Computed values

compound & case & theory & remark & effective activation Gibbs energy at 25 °C (maximum rise above the lowest preceding minimum, reactants included) [kJ mol⁻¹] & base-10 logarithm of the per-bond Eyring rate in s⁻¹ at 25 °C and a pre-associated etchant concentration of 1 mol L⁻¹ \\
\hline
bond-cleaving attack of HF, accompanied by H3PO4, on the Si–N bond of the Si3N4 cluster model Si(NH2)F2-NHSiH3 in water & 3 further explicit waters, etchant at 1 mol/L, its parts already together, associative path & r2SCAN-D4/SMD//B3LYP-D4 & this method missed its lab check; probably overstates the barrier, as another protonated group would leave first; ωB97M-V's Si-N barriers are far below those from measured etch rates & 81.3 & -1.4 \\